Task: estimate the DFT (PBE) result for Mo₂Pt₃Pd(1 1 0) in Pmm2, no. 25 (4.5 Å film) (remark: doubtful: it includes the strain energy of another functional's geometry).
Answer: surface energy 1.91 J/m2

Task: estimate the PET-OMAD-S (machine-learned potential) result for Nb(0 0 1) (14.7 Å film).
Answer: surface energy 2.43 J/m2
When Nb (Im-3m) is measured, the mean surface energy is 2.1 J/m² (high temperature, printed temperature unit doubtful).

Q: What does MACE-MPA-0 (machine-learned potential) give for the (010) surface of Al2O3 in Pbcn (9.6 Å film)?
A: The surface energy is 1.94 J/m2.
Measurements on Al2O3 (phase not stated) find a mean surface energy of 0.905 J/m² (polycrystal).

Q: What does PET-OMat-S (machine-learned potential) give for ordered HfGe₀.₅Si₁.₅(1 0 0) in C2, no. 5 (8.8 Å film)?
A: The surface energy is 1.55 J/m2.

Task: estimate the MEAM (force field) result for the (110) surface of Ni in Fm-3m (8.7 Å film).
Answer: surface energy 2.18 J/m2
Experimentally, Ni (Fm-3m) has a mean surface energy of 2.28 J/m².

Q: What does rigid-ion Morse (force field) give for the (001) surface of ZnSn2O5 in Cmcm (15.6 Å film)?
A: The surface energy is 2.00 J/m2.

Task: estimate the DFT-LDA result for the (100) surface of ZrTiSi2 in Pmn21 (3.7 Å film) (remark: doubtful: it includes the strain energy of another functional's geometry).
Answer: surface energy 2.26 J/m2

Task: estimate the PET-OMat-S (machine-learned potential) result for the (010) surface of FeB-type TiSi in Pnma (5.4 Å film).
Answer: surface energy 1.86 J/m2

Q: What does DFT-LDA give for NbWCN(112̄0) in P3m1, no. 156 (4.4 Å film) (remark: doubtful: it includes the strain energy of another functional's geometry)?
A: The surface energy is 3.86 J/m2.

Q: What does EAM (force field) give for Pd(0 0 1) in Fd3̄m, no. 227 (6.6 Å film)?
A: The surface energy is 1.67 J/m2.
Measurements on Pd (fcc, Fm-3m) find a mean surface energy of 2.1 J/m².

Task: estimate the PET-OMat-S (machine-learned potential) result for chalcopyrite Ga₀.₅Al₀.₅P(1 1 0) (5.8 Å film).
Answer: surface energy 0.86 J/m2

Q: What does DFT (PBEsol) give for FeB-type HfSi(1 0 0) in Pnma, no. 62 (3.4 Å film)?
A: The surface energy is 2.64 J/m2.

Q: What does WC give for Ni₃Te₂(0 0 1) in P2₁/m, no. 11 (15.2 Å film) (remark: doubtful: it includes the strain energy of another functional's geometry)?
A: The surface energy is 0.87 J/m2.

Task: estimate the DFT (PBEsol) result for the (100) surface of D022 VPd3 in I4/mmm (3.8 Å film).
Answer: surface energy 2.10 J/m2

Q: What does DFT (PBE) give for ordered Hf₀.₅Ti₀.₅O₂(1 0 0) in Pmn2₁, no. 31 (3.9 Å film) (remark: doubtful: it includes the strain energy of another functional's geometry)?
A: The surface energy is 0.48 J/m2.

Task: estimate the DFT (PBEsol) result for SnGe₂SSe₂(112̄0) in P3m1, no. 156 (5.9 Å film).
Answer: surface energy 0.43 J/m2

Q: What does PET-OMAD-S (machine-learned potential) give for the (10-11) surface of mitrofanovite Pt3Te4 in R-3m (10.3 Å film)?
A: The surface energy is 0.90 J/m2.

Task: estimate the MACE-MPA-0 (machine-learned potential) result for L12 AuCu₃(1 1 1) in Pm3̄m, no. 221 (4.4 Å film).
Answer: surface energy 0.98 J/m2

Task: estimate the WC result for α-LiGaO₂(112̄0) (5.8 Å film) (remark: doubtful: it includes the strain energy of another functional's geometry).
Answer: surface energy 1.78 J/m2

Task: estimate the DFT (PBEsol) result for Au(1 1 1) (14.1 Å film).
Answer: surface energy 0.99 J/m2
Measurements on Au (fcc, Fm-3m) find a mean surface energy of 1.4 J/m² (solid surface tension).

Task: estimate the PET-OMat-S+D3(BJ) (machine-learned potential) result for the (100) surface of In2SeS in Pmn21 (6.1 Å film).
Answer: surface energy 0.73 J/m2

Q: What does DFT-LDA give for TiO₂-B(1 0 0) (11.8 Å film) (remark: doubtful: it includes the strain energy of another functional's geometry)?
A: The surface energy is 0.95 J/m2.
Experiment gives TiO2 (rutile, P42/mnm) a mean surface energy of 2.2 J/m² (calorimetry).

Q: What does DFT (PBEsol) give for the (110) surface of Cu in Fm-3m (5.0 Å film)?
A: The surface energy is 1.89 J/m2.
Experiment gives Cu (Fm-3m) a mean surface energy of 1.67 J/m² (solid-vapour, used for boundary data at 1065 C).

Q: What does DFT (PBEsol) give for ScTaO₄(1 0 0) in I4̄m2, no. 119 (3.9 Å film)?
A: The surface energy is 0.73 J/m2.